First-principles data

[r²SCANh] Ag1 In2 La3 Se8 [I-42d]: formation energy per atom = -1.55 eV atom⁻¹
[r2SCAN meta-GGA] Ca1 Ge1 N2 [Pca2_1]: formation energy per atom = -0.81 eV atom⁻¹
[r2SCAN meta-GGA] Hg1 Li2 [P6_222]: formation energy per atom = -0.31 eV atom⁻¹
[r2SCAN meta-GGA] B6 Hf2 W1 [R-3m]: formation energy per atom = -0.74 eV atom⁻¹
[r2SCAN meta-GGA] Ti5C4H [P3m1]: formation energy per atom = -0.92 eV atom⁻¹
[r2SCAN meta-GGA] N1 V3 [C222_1]: formation energy per atom = -0.80 eV atom⁻¹
[r²SCAN+rVV10] Ac2 Ag1 Sb1 Se5 [Pnma]: formation energy per atom = -1.36 eV atom⁻¹
[r2SCAN meta-GGA] Ir2 Sn3 [P6_3/mmc]: formation energy per atom = -0.26 eV atom⁻¹
[r2SCAN meta-GGA] Cd4 Ce1 Li1 P7 Sr4 [R3m]: formation energy per atom = -0.99 eV atom⁻¹
[vdW-DF3-opt2] zinc-blende mercuric selenide: formation energy per atom = -0.14 eV atom⁻¹; vs experiment: formation enthalpy = -59 kJ/mol (cubic)
[HSE06 hybrid DFT] Al4 In1 N5 [Cc]: formation energy per atom = -1.16 eV atom⁻¹
[r2SCAN meta-GGA] Ga2 Y2 Zn15 [R-3m]: formation energy per atom = -0.28 eV atom⁻¹